Calculated properties

| Crystal | Space group | Theory | Remark | Calculated band gap [eV] | experimental value |
|---|---|---|---|---|---|
| RbK2UTe4 | P2/m | HSE06 | - | 0.9 | - |
| MgCl2·10H2O | C2/m | HSE06 | - | 6.5 | - |
| RaRhF5 | Immm | HSE06 | - | 2.3 | - |
| Sr2CaIrO6 | Fm-3m | HSE06 | - | 1.5 | - |
| potassium thallium neodymium bromide KTl2NdBr6 | R3 | HSE06 | 4f levels left out | 4.7 | - |
| strontium silicide Sr3Si4 | P42/mnm | HSE06 | - | 0.4 | - |
| barium nickel oxide Ba2Ni3O8 | C2/m | HSE06 | - | 2.2 | - |
| lithium silver copper oxide LiAgCu2O2 | Ibam | HSE06 | - | 2.1 | - |
| gold antimonide AuSb2 | Cmcm | r²SCAN+rVV10 | - | 0.0 | AuSb2 (C2): band gap 0 eV (a metal, no gap) |
| Fe5Pt4 intermetallic | I4/mmm | r2SCAN | - | 0.0 | - |
| C16H38N4O4 | P-1 | HSE06 | - | 7.1 | - |
| ZrPdAuAl intermetallic | P63mc | r2SCAN | - | 0.0 | - |